Simulation summary

crystal  space group  case  theory  remark  result
MnPdTe$_{2}$  R3m, no. 160  -  DFT (r2SCAN)  -  DOS within ~0.4 eV of E$_{F}$ 0.484 states/eV per atom; spin polarization P close to the Fermi level 25.87 %; maximum site-projected spin moment 4.105 Bohr magnetons
LaCu2Sb2Se2O4  Fmmm  Cd substituting for Cu, 1 in 6  rev-vdW-DF2  doubtful: the average over energy may be far from the value at the Fermi level itself, and can even change the other way  DOS within ~0.4 eV of E$_{F}$ 0.209 states/eV per atom
YNi$_{2}$GeP  I4mm, no. 107  neutral P self-interstitial (P$_\text{i}$), 25 atoms per supercell  DFT (PBEsol)  -  DOS within ~0.4 eV of E$_{F}$ 0.413 states/eV per atom
BaMgAg  Pnma  In substituting for Mg, 1 in 8  MS0  -  DOS within ~0.4 eV of E$_{F}$ 0.650 states/eV per atom
CaMgScIn  F$\bar{4}$3m, no. 216  Mg-site Ag (Ag$_\text{Mg}$), 1 in every 8 substituted  r2SCAN+SOC  -  DOS within ~0.4 eV of E$_{F}$ 0.564 states/eV per atom
BaInO$_{3}$  Pm$\bar{3}$m, no. 221  neutral missing Ba atom (v$_\text{Ba}$), 35 atoms per supercell  r2SCAN+SOC  -  DOS within ~0.4 eV of E$_{F}$ 1.036 states/eV per atom
Co$_{3}$Ni$_{3}$Cu$_{4}$  P3m1, no. 156  Ni-site Zn (Zn$_\text{Ni}$) (next to 6 Co and 6 Ni), dopant: Zn, 11.1%  DFT (PBEsol)  -  DOS within ~0.4 eV of E$_{F}$ 0.848 states/eV per atom; spin polarization P close to the Fermi level -41.74 %; net spin magnetic moment per cell 16.77 Bohr magnetons; maximum site-projected spin moment 1.637 Bohr magnetons
gamma′-TaCo$_{3}$  -  -  WC  -  DOS within ~0.4 eV of E$_{F}$ 1.065 states/eV per atom
Y$_{2}$HfPt$_{3}$Si$_{4}$  P$\bar{4}$m2, no. 115  Pt-site Au (Au$_\text{Pt}$) (8-fold site), 1 in every 9 substituted  DFT (PBEsol)  doubtful: it relaxed to a cell whose proportions differ from the given one's by over 8%  DOS within ~0.4 eV of E$_{F}$ 0.346 states/eV per atom
rock-salt InP  Fm-3m  Mg substituting for In, 1 in 16  hybrid DFT (HSE06)  -  DOS within ~0.4 eV of E$_{F}$ 0.430 states/eV per atom
La2CoAuC  P4/mmm  -  DFT (r2SCAN)  -  DOS within ~0.4 eV of E$_{F}$ 0.570 states/eV per atom; isotropic shear modulus μ (Hill approximation) 40.47 GPa; E$_{Hill}$ 107.0 GPa; elastic modulus C$_{11}$ 174.0 GPa; elastic modulus C$_{12}$ 57.76 GPa; elastic modulus C$_{13}$ 44.38 GPa
MgHfBi  Fmmm  -  WC  -  DOS within ~0.4 eV of E$_{F}$ 0.457 states/eV per atom
Ti$_{2}$CN  P3m1, no. 156  Ti-site Mo (Mo$_\text{Ti}$) (site 1 of 6), 1 in every 24 substituted  hybrid DFT (HSE06)  -  DOS within ~0.4 eV of E$_{F}$ 0.240 states/eV per atom
Y$_{6}$Sb$_{2}$AsTe$_{3}$  P$\bar{1}$, no. 2  -  hybrid DFT (HSE06)  -  DOS within ~0.4 eV of E$_{F}$ 0.309 states/eV per atom
Pt$_{2}$In$_{3}$  P$\bar{3}$m1, no. 164  -  DFT (r2SCAN)  -  DOS within ~0.4 eV of E$_{F}$ 0.231 states/eV per atom
Mo$_{3}$Sb$_{7}$  Im$\bar{3}$m, no. 229  Mo-site W (W$_\text{Mo}$), dopant: W, 16.7%  TPSS  -  DOS within ~0.4 eV of E$_{F}$ 0.613 states/eV per atom